DFT results

compound  space group  theory  energy of formation [eV per atom]  lab value
tetragonal Sc(SO4)Cl  P4/nmm, #129  r2SCAN  -2.27  -
rhombohedral AgCu3O2  R-3m, #166  r2SCAN  -0.44  -
orthorhombic CaCr2O4  Cmcm, #63  r2SCAN+U  -2.66  CaCr2O4 (phase not stated): formation enthalpy -1830 kJ/mol, or -2.709 eV/atom (298 K)
orthorhombic CuNi(CN)4  Cmcm, #63  r2SCAN+rVV10  0.38  -
cubic LiNbOsGe  F-43m, #216  r2SCAN  -0.42  -
Sc3Cu3Zn8  Immm  r2SCAN  -0.28  -
SrLaON  Pbcm  r2SCAN  -2.18  -
tetragonal Ir2ZnSi  P4/mmm, #123  r2SCAN  -0.49  -
monoclinic Ba3CuRu2O9  C2/m, #12  r2SCAN+U  -2.07  -
Ba2Pd4In5  Fmmm  r2SCAN  -0.60  -
TiMn2Al5  I4/mmm  r2SCAN  -0.39  -
orthorhombic CsYZnO3  Cmcm, #63  r2SCAN  -2.46  -